Within GGA-PBEsol, CuAgO3 (space group P2) (2 + 2 superlattice) is found to have a volume of 11.1 Å³/atom.
HfTe2 (space group P63mc) was studied in MACE-MPA-0 (machine-learned potential), where its volume equals 33.9 Å³/atom.